DFT results

According to r²SCAN, a Ga atom (bonded to 4 O; 2.37 Å from the defect) at interstitial H (charge -1; as a hydroxyl; nearest metals Ga at 2.4 Å, Ga at 2.5 Å, Ga at 2.5 Å, In at 2.9 Å and Ga at 3.2 Å) in amorphous oxide of In and Ga in the atomic ratio 1:2 (remark: such values missed their lab check; a learned potential made the glass; metals trap two of the electrons, and in HSE06 such forms are almost never as stable as charge +1) has a gallium-71 quadrupolar coupling C_Q of 21.2 MHz and an electric field gradient asymmetry parameter of 0.52. At the r²SCAN level, a Ga atom (bonded to 4 O; 3.97 Å from the defect) at interstitial H (charge -1; as H on metal; nearest metals Zn at 1.7 Å, Ga at 1.7 Å, Ga at 3.2 Å, Ga at 3.3 Å and Ga at 3.4 Å) in amorphous oxide of Ga and Zn in the atomic ratio 2:1 (remark: such values missed their lab check; a learned potential made the glass; usually not the lowest form at this charge; includes a lasting rearrangement of the glass) shows a gallium-71 quadrupolar coupling C_Q of 23.9 MHz and an electric field gradient asymmetry parameter of 0.47. According to HSE06 on r²SCAN geometries, a Ga atom (bonded to 5 O; 3.44 Å from the defect) at an O vacancy holding one H (charge -1; as H on metal; the missing O was bonded to 1 In, 2 Ga and 1 Zn; nearest metals Ga at 1.5 Å, Zn at 1.7 Å, In at 2.4 Å, Ga at 2.5 Å and Ga at 2.9 Å) in InGaZnO4 (amorphous) (remark: such values missed their lab check; a learned potential made the glass; it may ionize in a larger cell; metals trap two of the electrons, and in HSE06 such forms are almost never as stable as charge +1; the sign means little, as η is near 1) has a gallium-71 quadrupolar coupling C_Q of -15.3 MHz. At the r²SCAN level, a Ga atom (bonded to 4 O; 2.83 Å from the defect) at interstitial H (charge -1; as H on metal; nearest metals Zn at 1.7 Å, In at 1.8 Å, Ga at 2.8 Å, Ga at 2.9 Å and Ga at 3.4 Å) in amorphous In-Ga-Zn oxide (In:Ga:Zn = 1:4:1) (remark: such values missed their lab check; a learned potential made the glass; usually not the lowest form at this charge) shows a gallium-71 quadrupolar coupling C_Q of -15.0 MHz and an electric field gradient asymmetry parameter of 0.66. According to r²SCAN with semicore states, a Ga atom (bonded to 4 O at 1.82 to 1.89 Å) in non-crystalline In–Ga–Zn oxide with [In]:[Ga]:[Zn] = 5:1:6 (defect-free, quenched sample 7) (remark: such values missed their lab check; a learned potential made the glass; the sign means little, as η is near 1) has a gallium-71 quadrupolar coupling C_Q of -15.3 MHz. According to LAK on r²SCAN geometries, a Ga atom (bonded to 5 O; 3.12 Å from the defect) at interstitial H (charge -1; as a hydroxyl; nearest metals Ga at 2.2 Å, Zn at 2.5 Å, Ga at 2.5 Å, Ga at 2.7 Å and Ga at 3.1 Å) in amorphous oxide of Ga and Zn in the atomic ratio 5:1 (remark: such values missed their lab check; a learned potential made the glass; metals trap two of the electrons; includes a lasting rearrangement of the glass) has a gallium-71 quadrupolar coupling C_Q of -17.4 MHz. At the LAK on r²SCAN geometries level, a Ga atom (bonded to 5 O; 3.33 Å from the defect) at interstitial H (charge -1; as H on metal; nearest metals Ga at 1.9 Å, Ga at 2.0 Å, In at 2.0 Å, Zn at 2.6 Å and In at 3.3 Å) in non-crystalline In–Ga–Zn oxide with [In]:[Ga]:[Zn] = 2:3:1 (remark: such values missed their lab check; a learned potential made the glass; usually not the lowest form at this charge) shows a gallium-71 quadrupolar coupling C_Q of 14.2 MHz. At the LAK on r²SCAN geometries level, a Ga atom (bonded to 5 O at 1.86 to 2.03 Å) in amorphous oxide of In and Ga in the atomic ratio 1:5 (defect-free, quenched sample 8) (remark: such values missed their lab check; a learned potential made the glass; the sign means little, as η is near 1) shows a gallium-71 quadrupolar coupling C_Q of 11.6 MHz. At the LAK on r²SCAN geometries level, a Ga atom (bonded to 4 O; 3.88 Å from the defect) at an O vacancy (charge 0; the missing O was bonded to 4 In; nearest metals In at 2.0 Å, In at 2.1 Å, In at 2.2 Å, In at 2.6 Å and Ga at 3.5 Å) in non-crystalline In–Ga–Zn oxide with [In]:[Ga]:[Zn] = 3:1:2 (remark: such values missed their lab check; a learned potential made the glass; includes a lasting rearrangement of the glass) shows a gallium-71 quadrupolar coupling C_Q of 12.0 MHz. At the HSE06 on r²SCAN geometries level, a Ga atom (bonded to 4 O; to 5 O without the defect; 3.85 Å from the defect) at interstitial H (charge -1; as H on metal; nearest metals Ga at 1.6 Å, In at 2.3 Å, Zn at 2.7 Å, In at 2.8 Å and In at 3.3 Å) in non-crystalline In–Ga–Zn oxide with [In]:[Ga]:[Zn] = 3:2:1 (remark: such values missed their lab check; a learned potential made the glass; usually not the lowest form at this charge) shows a gallium-71 quadrupolar coupling C_Q of 16.4 MHz. At the HSE06 on r²SCAN geometries level, a Ga atom (bonded to 4 O; 2.98 Å from the defect) at interstitial H (charge -1; as H on metal; nearest metals Zn at 1.7 Å, Zn at 1.8 Å, In at 3.0 Å, Ga at 3.0 Å and In at 3.2 Å) in non-crystalline In–Ga–Zn oxide with [In]:[Ga]:[Zn] = 2:1:2 (remark: such values missed their lab check; a learned potential made the glass; usually not the lowest form at this charge) shows a gallium-71 quadrupolar coupling C_Q of 15.1 MHz. At the HSE06 on r²SCAN geometries level, a Ga atom (with a share of the trapped electrons; neighbours O at 1.92, 1.94 and 1.95 Å; nearest metal Zn at 2.51 Å; 1.69 Å from the defect) at an O vacancy holding one H (charge -1; as H on metal; the missing O was bonded to 1 Ga and 2 Zn; nearest metals Zn at 1.6 Å, Ga at 1.7 Å, Zn at 2.1 Å, Zn at 3.2 Å and Ga at 3.3 Å) in non-crystalline In–Ga–Zn oxide with [In]:[Ga]:[Zn] = 1:1:2 (remark: such values missed their lab check; a learned potential made the glass; it may ionize in a larger cell; metals trap two of the electrons, and in HSE06 such forms are almost never as stable as charge +1) shows a gallium-71 quadrupolar coupling C_Q of -28.0 MHz and an electric field gradient asymmetry parameter of 0.19. According to r²SCAN, a Ga atom (bonded to 4 O; to 5 O without the defect; 2.95 Å from the defect) at interstitial H (charge +1; as a hydroxyl; nearest metals Ga at 2.4 Å, Ga at 2.5 Å, Ga at 2.5 Å, Ga at 2.6 Å and Ga at 3.0 Å) in amorphous Ga2O3 (remark: such values missed their lab check; a learned potential made the glass) has a gallium-71 quadrupolar coupling C_Q of -18.4 MHz and an electric field gradient asymmetry parameter of 0.85. At the LAK on r²SCAN geometries level, a Ga atom (bonded to 5 O; 3.99 Å from the defect) at an O vacancy (charge 0; the missing O was bonded to 4 In; nearest metals In at 1.6 Å, In at 2.2 Å, In at 2.2 Å, In at 2.6 Å and In at 3.6 Å) in amorphous oxide of In and Ga in the atomic ratio 2:1 (remark: such values missed their lab check; a learned potential made the glass) shows a gallium-71 quadrupolar coupling C_Q of -28.3 MHz. At the LAK on r²SCAN geometries level, a Ga atom (bonded to 4 O; 3.97 Å from the defect) at interstitial H (charge -1; as a hydroxyl; nearest metals Zn at 2.5 Å, Zn at 2.6 Å, Zn at 2.7 Å, Zn at 2.8 Å and Zn at 2.9 Å) in amorphous oxide of Ga and Zn in the atomic ratio 1:5 (remark: such values missed their lab check; a learned potential made the glass; metals trap two of the electrons, and in HSE06 such forms are almost never as stable as charge +1; includes a lasting rearrangement of the glass) shows a gallium-71 quadrupolar coupling C_Q of 20.3 MHz. At the r²SCAN level, a Ga atom (bonded to 5 O; to 4 O without the defect; 3.66 Å from the defect) at an O vacancy (charge 0; the missing O was bonded to 1 Ga and 2 Zn; nearest metals Zn at 1.3 Å, Ga at 1.6 Å, Zn at 1.7 Å, Zn at 3.4 Å and Ga at 3.5 Å) in amorphous Ga-Zn oxide (Ga:Zn = 1:2) (remark: such values missed their lab check; a learned potential made the glass) shows a gallium-71 quadrupolar coupling C_Q of 15.4 MHz and an electric field gradient asymmetry parameter of 0.75. At the r²SCAN level, a Ga atom (bonded to 4 O; 3.61 Å from the defect) at an O vacancy holding two H (charge +2; as one H on metal and a hydroxyl; the missing O was bonded to 1 In, 1 Ga and 1 Zn; nearest metals Zn at 1.9 Å, Ga at 2.1 Å, In at 2.9 Å, Ga at 3.3 Å and Ga at 3.3 Å) in non-crystalline In–Ga–Zn oxide with [In]:[Ga]:[Zn] = 1:2:1 (remark: such values missed their lab check; a learned potential made the glass; the sign means little, as η is near 1) shows a gallium-71 quadrupolar coupling C_Q of 7.7 MHz and an electric field gradient asymmetry parameter of 0.96. At the r²SCAN level, a Ga atom (neighbours O at 1.82, 1.93 and 1.94 Å; H at 1.54 Å; nearest metal Zn at 3.09 Å; 1.54 Å from the defect) at an O vacancy holding one H (charge +1; as H on metal; the missing O was bonded to 2 Ga and 1 Zn; nearest metals Ga at 1.8 Å, Ga at 2.7 Å, Zn at 3.0 Å, Zn at 3.5 Å and Ga at 3.6 Å) in amorphous oxide of Ga and Zn in the atomic ratio 1:1 (remark: such values missed their lab check; a learned potential made the glass) shows a gallium-71 quadrupolar coupling C_Q of -30.6 MHz and an electric field gradient asymmetry parameter of 0.30. According to HSE06 on r²SCAN geometries, a Ga atom (with a share of the trapped electrons; neighbours O at 1.84, 1.90 and 2.02 Å; nearest metal Zn at 2.50 Å; 1.49 Å from the defect) at an O vacancy (charge 0; the missing O was bonded to 1 In, 1 Ga and 2 Zn; nearest metals Ga at 1.5 Å, Zn at 1.7 Å, Zn at 2.1 Å, In at 2.4 Å and Zn at 3.4 Å) in non-crystalline In–Ga–Zn oxide with [In]:[Ga]:[Zn] = 4:2:3 (remark: such values missed their lab check; a learned potential made the glass; the sign means little, as η is near 1) has a gallium-71 quadrupolar coupling C_Q of 25.5 MHz and an electric field gradient asymmetry parameter of 0.89. According to LAK on r²SCAN geometries, a Ga atom (bonded to 4 O; 2.08 Å from the defect) at an O vacancy (charge +2; the missing O was bonded to 3 Ga; nearest metals Ga at 1.9 Å, Ga at 2.1 Å, Ga at 2.4 Å, Ga at 3.3 Å and Ga at 3.3 Å) in non-crystalline In–Ga–Zn oxide with [In]:[Ga]:[Zn] = 1:3:2 (remark: such values missed their lab check; a learned potential made the glass; includes a lasting rearrangement of the glass) has a gallium-71 quadrupolar coupling C_Q of 29.4 MHz. At the LAK on r²SCAN geometries level, a Ga atom (bonded to 4 O at 1.82 to 1.93 Å) in amorphous In-Ga-Zn oxide (In:Ga:Zn = 3:1:1) (defect-free, quenched sample 7) (remark: such values missed their lab check; a learned potential made the glass) shows a gallium-71 quadrupolar coupling C_Q of -15.9 MHz. According to HSE06 on r²SCAN geometries, a Ga atom (bonded to 4 O; 3.58 Å from the defect) at an O vacancy holding one H (charge +1; as H on metal; the missing O was bonded to 1 Ga and 3 Zn; nearest metals Ga at 1.7 Å, Zn at 2.0 Å, Zn at 2.1 Å, Zn at 2.6 Å and Zn at 3.4 Å) in non-crystalline In–Ga–Zn oxide with [In]:[Ga]:[Zn] = 1:3:6 (remark: such values missed their lab check; a learned potential made the glass; the sign means little, as η is near 1) has a gallium-71 quadrupolar coupling C_Q of -20.2 MHz.